| Formula | Case | Theory | Remark | Result |
|---|---|---|---|---|
| pair of neutral Mg and Re atoms in vacuum | lowest-energy electronic solution found, head-on encounter, energy as ECM | scalar-relativistic MP2 | not checked against measurements; lacks spin-orbit coupling, which matters here; less sure, as one determinant describes the pair poorly | internuclear separation at closest approach for E = 1 eV 2.450 Å |
| pair of neutral N and Ta atoms in vacuum | lowest-energy electronic solution found, head-on encounter, energy as ECM | scalar-relativistic ωB97M-V | not checked against measurements; lacks spin-orbit coupling, which matters here | internuclear separation at closest approach for E = 1 eV 1.308 Å; internuclear separation at closest approach for E = 3 eV 1.274 Å; internuclear separation at closest approach for E = 10 eV 1.187 Å; internuclear separation at closest approach for E = 30 eV 1.047 Å; internuclear separation at closest approach for E = 100 eV 0.849 Å |
| pair of neutral Ne and Pt atoms in vacuum | lowest-energy electronic solution found, head-on encounter, energy as ECM | scalar-relativistic LDA | not checked against measurements | internuclear separation at closest approach for E = 300 eV 0.738 Å; internuclear separation at closest approach for E = 1000 eV 0.523 Å; internuclear separation at closest approach for E = 3000 eV 0.3582 Å |
| isolated Rb⁰–Rb⁰ atom pair | lowest-energy electronic solution found, head-on encounter, energy as ECM | scalar-relativistic ωB97M-V | not checked against measurements | internuclear separation at closest approach for E = 1 eV 2.622 Å; internuclear separation at closest approach for E = 3 eV 2.296 Å; internuclear separation at closest approach for E = 10 eV 1.919 Å; internuclear separation at closest approach for E = 30 eV 1.572 Å; internuclear separation at closest approach for E = 100 eV 1.200 Å; internuclear separation at closest approach for E = 300 eV 0.893 Å |
| pair of neutral Ga and Pd atoms in vacuum | lowest-energy electronic solution found, head-on encounter, energy as ECM | scalar-relativistic ωB97M-V | not checked against measurements | internuclear separation at closest approach for E = 1000 eV 0.621 Å; internuclear separation at closest approach for E = 3000 eV 0.4499 Å |
| pair of neutral Ge and In atoms in vacuum | lowest-energy electronic solution found, head-on encounter, energy as ECM | scalar-relativistic r²SCAN | not checked against measurements; the basis may hold a barely bound electron too tightly | internuclear separation at closest approach for E = 3000 eV 0.4607 Å |
| pair of neutral Pt and Au atoms in vacuum | lowest-energy electronic solution found, head-on encounter, energy as ECM | scalar-relativistic LDA | not checked against measurements; lacks spin-orbit coupling, which matters here | internuclear separation at closest approach for E = 1 eV 1.912 Å; internuclear separation at closest approach for E = 3 eV 1.849 Å; internuclear separation at closest approach for E = 10 eV 1.708 Å; internuclear separation at closest approach for E = 30 eV 1.518 Å; internuclear separation at closest approach for E = 100 eV 1.267 Å |
| pair of neutral Li and Ca atoms in vacuum | lowest-energy electronic solution found, head-on encounter, energy as ECM | scalar-relativistic LDA | not checked against measurements | internuclear separation at closest approach for E = 1000 eV 0.2476 Å; internuclear separation at closest approach for E = 3000 eV 0.1318 Å |
| pair of neutral Sc and Ru atoms in vacuum | lowest-energy electronic solution found, head-on encounter, energy as ECM | scalar-relativistic LDA | not checked against measurements | internuclear separation at closest approach for E = 1 eV 1.453 Å; internuclear separation at closest approach for E = 3 eV 1.420 Å; internuclear separation at closest approach for E = 10 eV 1.336 Å; internuclear separation at closest approach for E = 30 eV 1.200 Å; internuclear separation at closest approach for E = 100 eV 0.995 Å; internuclear separation at closest approach for E = 300 eV 0.796 Å |
| pair of neutral He and La atoms in vacuum | lowest-energy electronic solution found, head-on encounter, energy as ECM | scalar-relativistic ωB97M-V | not checked against measurements | internuclear separation at closest approach for E = 1 eV 1.906 Å; internuclear separation at closest approach for E = 3 eV 1.625 Å; internuclear separation at closest approach for E = 10 eV 1.302 Å; internuclear separation at closest approach for E = 30 eV 0.993 Å; internuclear separation at closest approach for E = 100 eV 0.707 Å; internuclear separation at closest approach for E = 300 eV 0.4856 Å |
| pair of neutral C and Nb atoms in vacuum | lowest-energy electronic solution found, head-on encounter, energy as ECM | scalar-relativistic MP2 | not checked against measurements | internuclear separation at closest approach for E = 1 eV 1.285 Å; internuclear separation at closest approach for E = 3 eV 1.248 Å; internuclear separation at closest approach for E = 10 eV 1.154 Å; internuclear separation at closest approach for E = 30 eV 1.012 Å; internuclear separation at closest approach for E = 100 eV 0.809 Å; internuclear separation at closest approach for E = 300 eV 0.605 Å |
| pair of neutral V and Au atoms in vacuum | lowest-energy electronic solution found, head-on encounter, energy as ECM | scalar-relativistic ωB97M-V | not checked against measurements | internuclear separation at closest approach for E = 1 eV 1.900 Å; internuclear separation at closest approach for E = 3 eV 1.796 Å; internuclear separation at closest approach for E = 10 eV 1.598 Å; internuclear separation at closest approach for E = 30 eV 1.362 Å; internuclear separation at closest approach for E = 100 eV 1.095 Å; internuclear separation at closest approach for E = 300 eV 0.866 Å |
| an isolated pair of neutral S and Ag atoms | lowest electronic state found, head-on collision, by centre-of-mass energy | scalar-relativistic Hartree-Fock | not checked against measurements | internuclear separation at closest approach for E = 1 eV 1.907 Å; internuclear separation at closest approach for E = 3 eV 1.776 Å; internuclear separation at closest approach for E = 10 eV 1.550 Å; internuclear separation at closest approach for E = 30 eV 1.296 Å; internuclear separation at closest approach for E = 100 eV 1.018 Å; internuclear separation at closest approach for E = 300 eV 0.796 Å |
| pair of neutral In and Sb atoms in vacuum | lowest-energy electronic solution found, head-on encounter, energy as ECM | scalar-relativistic LDA | not checked against measurements | internuclear separation at closest approach for E = 1 eV 2.019 Å; internuclear separation at closest approach for E = 3 eV 1.915 Å; internuclear separation at closest approach for E = 10 eV 1.725 Å; internuclear separation at closest approach for E = 30 eV 1.497 Å; internuclear separation at closest approach for E = 100 eV 1.227 Å; internuclear separation at closest approach for E = 300 eV 0.987 Å |
| pair of neutral W and Hg atoms in vacuum | lowest-energy electronic solution found, head-on encounter, energy as ECM | scalar-relativistic r²SCAN | not checked against measurements; lacks spin-orbit coupling, which matters here | internuclear separation at closest approach for E = 1 eV 2.262 Å; internuclear separation at closest approach for E = 3 eV 2.090 Å; internuclear separation at closest approach for E = 10 eV 1.837 Å; internuclear separation at closest approach for E = 30 eV 1.565 Å; internuclear separation at closest approach for E = 100 eV 1.267 Å |
| pair of neutral S and Cr atoms in vacuum | lowest-energy electronic solution found, head-on encounter, energy as ECM | scalar-relativistic MP2 | not checked against measurements | internuclear separation at closest approach for E = 1000 eV 0.4631 Å; internuclear separation at closest approach for E = 3000 eV 0.3049 Å |
| an isolated pair of neutral Ge and Pb atoms | lowest electronic state found, head-on collision, by centre-of-mass energy | scalar-relativistic LDA | not checked against measurements | internuclear separation at closest approach for E = 300 eV 0.931 Å; internuclear separation at closest approach for E = 1000 eV 0.691 Å; internuclear separation at closest approach for E = 3000 eV 0.507 Å |
| pair of neutral Cl and Xe atoms in vacuum | lowest-energy electronic solution found, head-on encounter, energy as ECM | scalar-relativistic Hartree-Fock | not checked against measurements | internuclear separation at closest approach for E = 1 eV 2.564 Å; internuclear separation at closest approach for E = 3 eV 2.194 Å; internuclear separation at closest approach for E = 10 eV 1.819 Å; internuclear separation at closest approach for E = 30 eV 1.492 Å; internuclear separation at closest approach for E = 100 eV 1.165 Å; internuclear separation at closest approach for E = 300 eV 0.862 Å |
| pair of neutral H and Bi atoms in vacuum | lowest-energy electronic solution found, head-on encounter, energy as ECM | scalar-relativistic r²SCAN | not checked against measurements; lacks spin-orbit coupling, which matters here | internuclear separation at closest approach for E = 1 eV 1.282 Å; internuclear separation at closest approach for E = 3 eV 1.197 Å; internuclear separation at closest approach for E = 10 eV 1.027 Å; internuclear separation at closest approach for E = 30 eV 0.816 Å; internuclear separation at closest approach for E = 100 eV 0.574 Å |
| pair of neutral Mn and Br atoms in vacuum | lowest-energy electronic solution found, head-on encounter, energy as ECM | scalar-relativistic Hartree-Fock | not checked against measurements | internuclear separation at closest approach for E = 1000 eV 0.562 Å; internuclear separation at closest approach for E = 3000 eV 0.3902 Å |
| pair of neutral Y and Mo atoms in vacuum | lowest-energy electronic solution found, head-on encounter, energy as ECM | scalar-relativistic LDA | not checked against measurements | internuclear separation at closest approach for E = 1 eV 1.729 Å; internuclear separation at closest approach for E = 3 eV 1.669 Å; internuclear separation at closest approach for E = 10 eV 1.541 Å; internuclear separation at closest approach for E = 30 eV 1.367 Å; internuclear separation at closest approach for E = 100 eV 1.131 Å; internuclear separation at closest approach for E = 300 eV 0.903 Å |
| pair of neutral Na and Pd atoms in vacuum | lowest-energy electronic solution found, head-on encounter, energy as ECM | scalar-relativistic CCSD(T) | not checked against measurements; less sure, as one determinant describes the pair poorly | internuclear separation at closest approach for E = 300 eV 0.720 Å |
| pair of neutral Mn and Ga atoms in vacuum | lowest-energy electronic solution found, head-on encounter, energy as ECM | scalar-relativistic PBE0 | not checked against measurements | internuclear separation at closest approach for E = 1 eV 1.956 Å; internuclear separation at closest approach for E = 3 eV 1.757 Å; internuclear separation at closest approach for E = 10 eV 1.507 Å; internuclear separation at closest approach for E = 30 eV 1.262 Å; internuclear separation at closest approach for E = 100 eV 0.989 Å; internuclear separation at closest approach for E = 300 eV 0.754 Å |
| an isolated pair of neutral P and Tl atoms | lowest electronic state found, head-on collision, by centre-of-mass energy | scalar-relativistic Hartree-Fock | not checked against measurements; lacks spin-orbit coupling, which matters here | internuclear separation at closest approach for E = 1 eV 2.138 Å; internuclear separation at closest approach for E = 3 eV 1.936 Å; internuclear separation at closest approach for E = 10 eV 1.658 Å; internuclear separation at closest approach for E = 30 eV 1.377 Å; internuclear separation at closest approach for E = 100 eV 1.082 Å |